Crystal, Space group, Theory, Result
CaGaSbO5, C2/c, r2SCAN shifted to the HSE06 gap, refractive index n for 589 nm light polarised at 11° to the c axis 1.83; n(589 nm) at 35° from the a axis 1.84; index of refraction along b at a wavelength of 589 nm 1.86
ordered MgIn3.75Ga0.25, P4/mmm, r2SCAN, Bader partial charge averaged over Mg sites 1.44 e; Bader partial charge averaged over In sites -0.38 e; Bader partial charge averaged over Ga sites -0.11 e
C12H14Cl2N2OS, P-1, r2SCAN+rVV10, NN H–N separation 1.02 angstrom; NN C–H separation 1.08 angstrom; NN C–O separation 1.23 angstrom; NN C–N separation 1.34 angstrom; minimum C–C interatomic distance 1.38 angstrom; NN C–S separation 1.67 angstrom
SeS, C2, r2SCAN+rVV10, average volume per atom 27.2 Å³/atom